Calculated properties

| Compound | Case | Functional | Remark | Ga 2p BE shift vs. mean Ga BE of the defect-free film [eV] |
|---|---|---|---|---|
| amorphous InGaZnO4 (cooled at 270 K/ps) | Ga atom (neighbours O at 1.78, 1.84, 1.92 and 1.93 Å; nearest metal Ga at 2.73 Å; 2.01 Å from the defect) at an O vacancy (charge +2; the missing O was bonded to 1 Ga and 2 Zn; nearest metals Ga at 2.0 Å, Ga at 3.0 Å, Zn at 3.0 Å, Zn at 3.0 Å and Ga at 3.1 Å) | LAK ΔSCF on r2SCAN geometries | not checked against measurements; a learned potential made the glass; includes a lasting rearrangement of the glass; without the cell's charged background, about 0.2 eV higher per unit of positive charge | 0.80 |